A sheet of Hf2ZrS3Se3 (P31m) (1 layer) was studied in rVV10, where its CBM depth below vacuum equals 5.16 eV.

Within HISS+SOC, a (100) film of potassium calcium bromide (K2CaBr4) (thickness t ≈ 12 Å (ordered-cell indices)) is found to have a CBM depth below vacuum of 1.39 eV.

Within HISS+SOC, the Ga2CaSiN4(100) surface (I-42m, tetragonal) (t_film = 9.8 Å) is found to have a CBM depth below vacuum of 4.39 eV.

Within SCAN+rVV10, a sheet of Pt4S2Se3Te3 (remark: doubtful) is found to have a CBM depth below vacuum of 4.11 eV.

The (010) surface of InGa3N2As2 (Cm) (5.4 Å film) was studied in LDA, where its CBM depth below vacuum equals 4.76 eV.

Within PBEsol, the Pb6Se5Te(10-10) surface (P-3m1, trigonal) (t_film = 7.5 Å) is found to have a CBM depth below vacuum of 4.21 eV.

Si substituting for B in a sheet of UB2O6 (1 in 6) was studied in HISS, where its CBM depth below vacuum equals 4.46 eV.

Within optB88-vdW, a sheet of MoWSSe3 (P2/m, monoclinic) (number of layers: 2) is found to have a CBM depth below vacuum of 4.12 eV.

Within rSCAN, the (100) surface of Mg5S4Se (I4/mmm) (7.4 Å film) is found to have a CBM depth below vacuum of 3.29 eV.

The (010) surface of In2B2PAs3 (Cm) (5.6 Å film) was studied in HSE06, where its CBM depth below vacuum equals 4.73 eV.

Within PBEsol, a sheet of Mo5S7SeTe2 (remark: doubtful) is found to have a CBM depth below vacuum of 3.96 eV.

Within PBEsol, a (11-20)-oriented surface of BaTiF6 (barium fluorotitanate) (R-3m, rhombohedral) (t_film = 3.7 Å) is found to have a CBM depth below vacuum of 4.08 eV.